formula; symmetry; case; method; remark; result; lab value
SrCa2Zn2Si2; R-3m; (11-20)-oriented surface, 4.2 Å film; DFT (r2SCAN); -; E_surf 0.90 J/m²; -
TaNb3C4; Pm-3m; neutral Nb vacancy, 32-atom cell, from the pure elements; optB88-vdW; doubtful: it includes the strain energy of another functional's geometry; defect formation enthalpy ΔHf 4.14 eV; -
Hf2Pd3Ag; P4mm; -; DFT (r2SCAN); -; "cell parameter a 3.445 Å; length of lattice vector c 8.695 Å"; -
Ba4MgIn; P4/mmm; (110)-oriented surface, 9.0 Å film; DFT (PBEsol); -; calculated E_gap 0.00 eV; -
hafnon (HfSiO4); -; Ge_O, 1 in 24; DFT (PBEsol); -; "calculated largest eigenvalue gap in the neighborhood of the Fermi level 1.573 eV; calculated energy of the lowest unoccupied state relative to the highest occupied state 1.199 eV"; undoped HfSiO4 (amorphous): band gap = 6.0 eV
YLuCu4O8; I-4; -; DFT (r2SCAN); -; formation energy per atom -1.93 eV per atom; -
gahnite (ZnAl2O4); -; As_Zn, 1 in 4; DFT (r2SCAN); -; "net spin magnetization integrated over the cell 1 Bohr magnetons; largest local spin magnetic moment μ_spin 0.281 Bohr magnetons"; -
Ni2Zr3Ge4; C2/m; Va_Zr⁰ (8-fold site), 27-atom cell, from the pure elements; DFT-LDA; doubtful: it includes the strain energy of another functional's geometry; defect formation enthalpy ΔHf 2.75 eV; -